YNiGa5 [P4/mmm]; r²SCAN; Im ε_inter at ħω = 0.5 eV: 42; Im ε_inter at ħω = 0.75 eV: 31; Im ε_inter at ħω = 1 eV: 30; Im ε_inter at ħω = 1.25 eV: 27; Im ε_inter at ħω = 1.5 eV: 27; Im ε_inter at ħω = 2 eV: 28